We ran DFT (r2SCAN) on Y(HF)(BF4)2F (space group P21/m) and found that its formation energy from the elements is -3.3 eV atom⁻¹.

When hafnium niobium nickel silicide (HfNbNiSi2) (space group C2/m, #12) is calculated with DFT (r2SCAN), the elastic stiffness constant C11 is 343 GPa, the elastic stiffness constant C12 is 137 GPa, the elastic stiffness constant C13 is 108 GPa, the elastic stiffness constant C22 is 288 GPa, the elastic stiffness constant C23 is 148 GPa and the elastic stiffness constant C33 is 325 GPa.

We ran r2SCAN+U+rVV10 shifted to the HSE06 gap on rubidium lithium titanium chloride (Rb2LiTiCl6) (space group C2/m, #12) and found that its long-wavelength limit of the optical refractive index n∞ is 1.74, its high-frequency dielectric constant is 3.04, its index of refraction at 589 nm is 1.78, its optical anisotropy Δn in the long-wavelength limit is 0.026, its optical anisotropy Δn (589 nm) is 0.031 and its Abbe value is 30.

We ran DFT (r2SCAN) on Ca(HF2)F (space group Cmce, #64) and found that its electron DOS effective mass is 0.59 mₑ, its effective DOS Nc (T = 300 K) is 1.1e+19 cm⁻³, its energy separation to the next conduction band is 1.24 eV, its hole effective mass mp* is 9.0 mₑ, its effective hole mass for density of states calculations is 11 mₑ and its effective density of states for holes at T = 300 K is 8.6e+20 cm⁻³.